single Hf adatom at a densely packed step edge of Ir(100) by transition-state theory on r2SCAN+rVV10 (remark: this method missed its lab check on barriers) => rate per path of hopping along the step's foot (25 °C) 0.55 s⁻¹, rate per path of hopping along the step's foot (100 °C) 200 s⁻¹, rate per path of hopping along the step's foot (250 °C) 160000 s⁻¹, rate per path of hopping along the step's foot (400 °C) 6.6e+06 s⁻¹
a single Rh adatom at an A step (with a square microfacet) of Ni(111) by transition-state theory on RPBE (remark: the same calculation in r2SCAN+rVV10 missed its lab check on barriers) => rate per path of hopping along the step's foot (25 °C) 8500 s⁻¹, rate per path of hopping along the step's foot (100 °C) 460000 s⁻¹, rate per path of hopping along the step's foot (250 °C) 4.3e+07 s⁻¹, rate per path of hopping along the step's foot (400 °C) 5.4e+08 s⁻¹
isolated Ti adatom at the B-type step (triangular microfacet) on Au(111) by transition-state theory on PBEsol with r2SCAN+rVV10's prefactor (remark: the same calculation in r2SCAN+rVV10 missed its lab check on barriers; the adatom is metastable, as it's lower once it enters or rearranges the surface; the prefactor is assumed, and may be tenfold off) => rate per path of hopping along the step's foot (25 °C) 5.8e+06 s⁻¹, rate per path of hopping along the step's foot (100 °C) 8.2e+07 s⁻¹, rate per path of hopping along the step's foot (250 °C) 1.7e+09 s⁻¹, rate per path of hopping along the step's foot (400 °C) 9.1e+09 s⁻¹